DFT results

| crystal | space group | system | functional | remark | result |
|---|---|---|---|---|---|
| β-Si3N4 | P63/m | interstitial Rh, charge -2, spin 1/2, about C3h symmetry, nucleus: N with 3 Si at 1.71 to 1.77 Å, 2.96 Å from the atom with the most spin, mean of 6 alike | r²SCAN on HSE06 geometries | this charge is never the stable one; in a test radical the isotropic part was over 25% off the all-electron value | isotropic ¹⁴N hyperfine coupling a 12.9 MHz; axial ¹⁴N hyperfine coupling b (A∥ = a + 2b) 1.61 MHz |
| cubic boron nitride | F-43m | Si-vacancy pair (Si_{B}–V_{N}), charge 0, spin 1, about C3v symmetry, nucleus: N with 3 B at 1.55 to 1.57 Å and 1 Si at 1.85 Å, 1.85 Å from the atom with the most spin, mean of 3 alike | DD-PBE0 on HSE06 geometries | - | isotropic ¹⁴N hyperfine coupling a 6.45 MHz; axial ¹⁴N hyperfine coupling b (A∥ = a + 2b) 1.02 MHz; quadrupole coupling eQVzz/h of ¹⁴N -1.03 MHz; net spin on the atom (in its Voronoi cell) 0.036 electrons |
| wurtzite AlN | P63mc | Ir on Al's site, charge -2, spin 1, about C3v symmetry, nucleus: N with 3 Al at 1.84 Å and 1 Ir at 2.03 Å, 2.03 Å from the atom with the most spin | r²SCAN on HSE06 geometries | in a test radical the isotropic part was over 25% off the all-electron value | isotropic ¹⁴N hyperfine coupling a 3.86 MHz; axial ¹⁴N hyperfine coupling b (A∥ = a + 2b) -2.10 MHz |
| alpha-gallium nitride | - | Fe-Be pair (Fe_{Ga}–Be_{i}), charge +1, spin 2, about Cs symmetry, nucleus: N with 1 Be at 1.65 Å, 3 Ga at 1.98 to 2.03 Å and 1 Fe at 2.19 Å, 2.19 Å from the atom with the most spin, mean of 2 alike | DD-PBE0 on HSE06 geometries | - | isotropic ¹⁴N hyperfine coupling a 4.16 MHz; axial ¹⁴N hyperfine coupling b (A∥ = a + 2b) 0.78 MHz; net spin on the atom (in its Voronoi cell) 0.055 electrons |
| monoclinic HfO2 | P21/c | N on O's site next to Sr on Hf's site, charge +2, spin 1/2, on the O site with 3 Hf at a mean 2.08 Å, about C1 symmetry, nucleus: N with 2 O at 1.34 to 1.38 Å, 3 Hf at 2.44 to 2.91 Å and 1 Sr at 2.99 Å, part of the defect and with the most spin | HSE06 hybrid DFT | - | isotropic ¹⁴N hyperfine coupling a 44.7 MHz; axial ¹⁴N hyperfine coupling b (A∥ = a + 2b) 43.0 MHz; quadrupole coupling eQVzz/h of ¹⁴N 5.09 MHz; field-gradient asymmetry η 0.39; net spin on the atom (in its Voronoi cell) 0.682 electrons; net s spin on the atom (in its PAW sphere) 0.024 electrons |
| monoclinic ZrO2 | P21/c | Mg on Zr's site next to N on O's site, charge +2, spin 1/2, on the O site with 3 Zr at a mean 2.09 Å, about C1 symmetry, nucleus: N with 2 O at 1.31 to 1.36 Å, 1 Mg at 2.03 Å and 1 Zr at 2.63 Å, part of the defect and with the most spin | HSE06 hybrid DFT | - | isotropic ¹⁴N hyperfine coupling a 28.6 MHz; axial ¹⁴N hyperfine coupling b (A∥ = a + 2b) 34.1 MHz; quadrupole coupling eQVzz/h of ¹⁴N 4.80 MHz; field-gradient asymmetry η 0.26; net spin on the atom (in its Voronoi cell) 0.555 electrons; net s spin on the atom (in its PAW sphere) 0.017 electrons |
| tetragonal rutile tin dioxide | - | N-Zn pair (N_{O}–Zn_{Sn}), charge -2, spin 1/2, about C2v symmetry, nucleus: N with 1 Zn at 2.06 Å and 2 Sn at 2.08 Å, part of the defect and with the most spin | r²SCAN on HSE06 geometries | in a test radical the isotropic part was over 25% off the all-electron value | isotropic ¹⁴N hyperfine coupling a 55.6 MHz; axial ¹⁴N hyperfine coupling b (A∥ = a + 2b) 41.3 MHz |
| cubic magnesium oxide | Fm-3m | N-H pair (N_{O}–H_{i}), charge -1, spin 1/2, about Cs symmetry, nucleus: N with 6 Mg at 2.03 to 2.06 Å, part of the defect, 3.43 Å from the atom with the most spin | HSE06 hybrid DFT | this charge is never the stable one | isotropic ¹⁴N hyperfine coupling a -0.30 MHz; axial ¹⁴N hyperfine coupling b (A∥ = a + 2b) 0.07 MHz; quadrupole coupling eQVzz/h of ¹⁴N -0.04 MHz; net spin on the atom (in its Voronoi cell) -0.001 electrons; net p spin on the atom (in its PAW sphere) -0.001 electrons |
| bixbyite indium oxide | Ia-3 | N-vacancy pair (N_{O}–V_{In}), charge +1, spin 1/2, on the In site with 6 O at a mean 2.19 Å, about C1 symmetry, nucleus: N with 2 O at 1.36 to 1.37 Å, part of the defect and with the most spin | r²SCAN on HSE06 geometries | this charge is never the stable one; in a test radical the isotropic part was over 25% off the all-electron value | isotropic ¹⁴N hyperfine coupling a 67.2 MHz; axial ¹⁴N hyperfine coupling b (A∥ = a + 2b) 43.6 MHz |
| monoclinic IGZO | P2/m | N-N pair (N_{O}–N_{O}), Ga and Zn ordered in rows, charge -1, spin 1/2, on the O site with 2 Ga and 2 Zn at a mean 2.03 Å and the O site with 2 Ga and 2 Zn at a mean 2.03 Å, about C1 symmetry, nucleus: N with 2 Ga at 1.91 to 1.94 Å and 1 Zn at 1.98 Å, part of the defect and with the most spin | HSE06 hybrid DFT | - | isotropic ¹⁴N hyperfine coupling a 30.7 MHz; axial ¹⁴N hyperfine coupling b (A∥ = a + 2b) 38.9 MHz; quadrupole coupling eQVzz/h of ¹⁴N 4.56 MHz; field-gradient asymmetry η 0.24; net spin on the atom (in its Voronoi cell) 0.841 electrons; net s spin on the atom (in its PAW sphere) 0.022 electrons |
| cubic Y2O3 | Ia-3 | F on O's site next to N on O's site, charge +1, spin 1/2, about C1 symmetry, nucleus: N with 4 Y at 2.31 to 2.48 Å, part of the defect and with the most spin | r²SCAN on HSE06 geometries | in a test radical the isotropic part was over 25% off the all-electron value | isotropic ¹⁴N hyperfine coupling a 36.8 MHz; axial ¹⁴N hyperfine coupling b (A∥ = a + 2b) 35.9 MHz |
| orthorhombic disilicon dinitride oxide | Cmc2_1 | Al-B pair (Al_{Si}–B_{Si}), charge +1, spin 3/2, about C1 symmetry, nucleus: N with 2 Si at 1.77 Å and 1 Al at 1.90 Å, 2.99 Å from the atom with the most spin | HSE06 hybrid DFT | - | isotropic ¹⁴N hyperfine coupling a 7.96 MHz; axial ¹⁴N hyperfine coupling b (A∥ = a + 2b) 12.1 MHz; quadrupole coupling eQVzz/h of ¹⁴N 4.56 MHz; field-gradient asymmetry η 0.34; net spin on the atom (in its Voronoi cell) 0.767 electrons; net s spin on the atom (in its PAW sphere) 0.018 electrons |
| ordered Hf0.5Zr0.5O2 | Pc | F-N pair (F_{O}–N_{O}), polar orthorhombic phase, Hf and Zr in alternate (001) planes, charge -1, spin 1/2, on the O site with 1 Hf and 2 Zr at a mean 2.11 Å and the O site with 2 Hf and 2 Zr at a mean 2.19 Å, about C1 symmetry, nucleus: N with 2 Zr at 2.09 to 2.21 Å and 2 Hf at 2.11 to 2.17 Å, part of the defect, 4.65 Å from the atom with the most spin | PBEsol on HSE06 geometries | - | isotropic ¹⁴N hyperfine coupling a -0.04 MHz; axial ¹⁴N hyperfine coupling b (A∥ = a + 2b) 0.03 MHz; quadrupole coupling eQVzz/h of ¹⁴N 0.64 MHz; net spin on the atom (in its Voronoi cell) 0.000 electrons |
| hexagonal lanthanum oxide | P-3m1 | N-Si pair (N_{O}–Si_{La}), charge +1, spin 1/2, on the O site with 6 La at a mean 2.73 Å, about Cs symmetry, nucleus: N with 5 La at 2.41 to 2.75 Å, part of the defect and with the most spin | HSE06 hybrid DFT | this charge is never the stable one | isotropic ¹⁴N hyperfine coupling a 17.1 MHz; axial ¹⁴N hyperfine coupling b (A∥ = a + 2b) 37.0 MHz; quadrupole coupling eQVzz/h of ¹⁴N 5.68 MHz; field-gradient asymmetry η 0.01; net spin on the atom (in its Voronoi cell) 0.885 electrons; net s spin on the atom (in its PAW sphere) 0.017 electrons |
| sapphire (alumina) | - | N-Zn pair (N_{O}–Zn_{Al}), charge 0, spin 1, about C1 symmetry, nucleus: N with 3 Al at 1.90 to 2.23 Å and 1 Zn at 2.28 Å, part of the defect and with the most spin | DD-PBE0 on HSE06 geometries | - | isotropic ¹⁴N hyperfine coupling a 16.2 MHz; axial ¹⁴N hyperfine coupling b (A∥ = a + 2b) -20.3 MHz; quadrupole coupling eQVzz/h of ¹⁴N -6.38 MHz; net spin on the atom (in its Voronoi cell) 1.593 electrons |